Computed values

At the r2SCAN level, Sc4SnS2 (R-3m) shows a net spin moment of 0.00 μB/atom.

According to r2SCAN, inverse perovskite Ba3PbO (Pm-3m) has a net spin moment of 0.00 μB/atom.

At the r2SCAN level, rutile TiO2 (P42/mnm) shows a net spin moment of 0.00 μB/atom.

According to r2SCAN, Sc2SiS (R-3m) has a net spin moment of 0.00 μB/atom.

At the r2SCAN level, Dy2CO (I41/amd) (remark: 4f moments left out) shows a net spin moment of 0.00 μB/atom.

At the r2SCAN+rVV10 level, LiHgVO4 (Cmcm) shows a net spin moment of 0.00 μB/atom.

According to r2SCAN, pyrite-type RhO2 has a net spin moment of 0.27 μB/atom.

At the r2SCAN level, CsCu3S3 (Cmcm) shows a net spin moment of 0.00 μB/atom.

At the r2SCAN level, Y2Ge (Cmcm) shows a net spin moment of 0.00 μB/atom.

At the r2SCAN+U level, KZrVF7 (Pnna) (remark: the magnetic order is undecided) shows a net spin moment of 0.30 μB/atom.

At the HSE06 level, K3TaO4 (Fmm2) shows a net spin moment of 0.00 μB/atom.

According to r2SCAN, CdSc2O2 (I4/mmm) has a net spin moment of 0.00 μB/atom.

At the r2SCAN level, Au3Be4 (I4/mmm) shows a net spin moment of 0.00 μB/atom.

At the HSEsol level, Mg2CdSe3 (Cc) shows a net spin moment of 0.00 μB/atom.

At the r2SCAN level, GeNbO4 (I41/amd) shows a net spin moment of 0.00 μB/atom.

At the r2SCAN+U level, Bi2NiTcO6 (C2/c) (remark: the magnetic order is undecided) shows a net spin moment of 0.10 μB/atom.

At the HSE06 level, Ca4Nb2O9 (P-3c1) shows a net spin moment of 0.00 μB/atom.

At the r2SCAN+rVV10 level, LiSrSb2 (P4/nmm) shows a net spin moment of 0.00 μB/atom.

According to r2SCAN, NbSb6O12 (R-3) has a net spin moment of 0.00 μB/atom.

At the r2SCAN+rVV10 level, LaPt2B2C (I4/mmm) shows a net spin moment of 0.00 μB/atom.

At the r2SCAN level, ordered ZrGe0.125Si0.875 (P-1) shows a net spin moment of 0.00 μB/atom.

According to r2SCAN, CsMgH3 (R-3m) has a net spin moment of 0.00 μB/atom.

According to r2SCAN, Zr2Cu7 (C2/m) has a net spin moment of 0.00 μB/atom.

At the r2SCAN level, BaSi6N8 (Imm2) shows a net spin moment of 0.00 μB/atom.

At the r2SCAN level, orthorhombic PbBi2Nb2O9 shows a net spin moment of 0.00 μB/atom.

At the r2SCAN level, Sc3O4Br (Cmcm) shows a net spin moment of 0.00 μB/atom.

According to HSEsol, CdSnTeO6 (P312) has a net spin moment of 0.00 μB/atom.

At the r2SCAN level, Zr3AlN (Pm-3m) shows a net spin moment of 0.00 μB/atom.

According to r2SCAN+rVV10, YPt7Al2 (I4/mmm) has a net spin moment of 0.00 μB/atom.

According to r2SCAN+rVV10, MnNi6As (Fm-3m) has a net spin moment of 0.86 μB/atom.

According to r2SCAN, La5IrS4 (I4/mmm) has a net spin moment of 0.00 μB/atom.

At the r2SCAN level, YTiO3F (C2/m) shows a net spin moment of 0.00 μB/atom.